DFT results

With optB88-vdW, we obtain for Co3Fe2Pt in P3m1 (remark: doubtful: it includes the strain energy of another functional's geometry) a formation energy of 0.06 eV per atom.
Calculations on MnIr4CuGa2 in P4/mmm with LDA (remark: not the ground state) yield a formation energy of -0.18 eV per atom.